DFT results

At the r²SCAN+rVV10 level, a surface Co atom (bonded to 7 Si, and to Cl of the adsorbate; 0.5 Å below the adsorbate-free surface's top heavy atom) beside reacted GaCl3 (split into Cl2Ga (on Co and Si) and Cl (on Co and Si)) on bare CoSi2(111), ending in a Si-Co-Si trilayer (coverage 0.91 per nm²) (remark: other products may be lower) shows a shortest bond length Co-Si of 2.27 Å, a longest bond length Co-Si of 2.37 Å and a bond length Co-Cl (to the adsorbate) of 2.40 Å.